Computed values

Q: What does r2SCAN meta-GGA give for Co5Ir2Pt3 in P3m1?
A: The magnetic moment is 1.15 Bohr magnetons per atom.

Task: estimate the LAK result for AlPt2Mg in P4/mmm (+1% uniaxial strain along [001], other dimensions held).
Answer: average DOS within approximately ±0.2 eV of the Fermi level 0.258 states/eV per atom and average vF 8.082 10⁵ m/s

Task: estimate the r2SCAN meta-GGA result for AgCsSe in Cmcm (remark: without LO-TO splitting).
Answer: highest phonon wavenumber at q = 0 (without LO–TO splitting) 262 1/cm

Q: What does TM give for NiPdFeMn in P2/m (remark: not the ground state)?
A: The magnetic moment is 1.85 Bohr magnetons per atom.

Q: What does r2SCAN meta-GGA give for In2Al5N6As in R3m?
A: The formation energy from the elements is -0.87 eV per atom.

Q: What does rMS-RPBEl give for AgRbSiF6 in P312?
A: The formation energy from the elements is -2.53 eV per atom.

Q: What does DFT (PBEsol) give for Na2ZnSiSe4 in I-4 (at 6 GPa)?
A: The me* is 0.20 m0.

Task: estimate the HSE06+BSE result for CaMgO4 in R-3 (P-1 order with 50% unlike pairs).
Answer: Eb^exc of the direct-exciton ground state 2.366 eV, first bright exciton energy EX 3.271 eV and n_BSE(589 nm) 1.767